{"formula": "Ni2CoPtSi2", "sg": "P4mm, no. 99", "case": "on the lattice of PtPdNi2Si2", "xc": "r2SCAN", "average nearest-neighbor distance [Å]": 2.304, "average of the 13 shortest interatomic distances from the Co site [Å]": 2.759}
{"formula": "HfCu2MgTe4", "sg": "I-42m, no. 121", "case": "-3% biaxial strain in the (001) plane, other dimensions held", "xc": "r2SCAN", "average nearest-neighbor distance [Å]": 2.593, "d_min(Hf–first shell) [Å]": 2.712, "distance from hafnium to the furthest atom in its first coordination sphere [Å]": 2.712}